aqueous half-reaction [VCl$_5$(H$_2$O)] + e⁻ ⇌ [VCl$_5$(H$_2$O)]⁻ | r2SCAN-D4/SMD//B3LYP-D4 with 12 explicit outer waters (remark: the method's mean absolute error on like measurements is 0.30 V; a species often fell apart among outer waters) | standard reduction potential vs SHE: 1.65 V
half-reaction [PtCl(OH)$_3$(H$_2$O)$_2$](aq) + 2 e⁻ ⇌ [PtCl(OH)$_3$]²⁻(aq) + 2 H$_2$O | ωB97M-V/SMD//B3LYP-D4 with no outer waters and a literature proton hydration energy (remark: this method missed its lab check; the method's mean absolute error on like measurements is 0.49 V) | standard reduction potential vs SHE: 0.67 V
aqueous half-reaction [VOF$_2$(OH)(H$_2$O)]⁻ + H$_2$O + H⁺ + e⁻ → [VF$_2$(OH)$_2$(H$_2$O)$_2$]⁻ | r2SCAN-D4/SMD//B3LYP-D4 with no outer waters (remark: the same calculation in ωB97M-V/SMD missed its lab check; the method's mean absolute error on like measurements is 0.26 V) | standard reduction potential vs SHE: -0.44 V
aqueous [Cu(C$_7$H$_4$O$_3$)(H$_2$O)$_4$]/[Cu(C$_7$H$_5$O$_3$)(OH)]⁻ couple with release of 3 H$_2$O, ligand, in any protonation state: salicylate | ωB97M-V/C-PCM//B3LYP-D4 with no outer waters and a literature proton hydration energy (remark: the same calculation in ωB97M-V/SMD missed its lab check) | standard reduction potential vs SHE: 0.34 V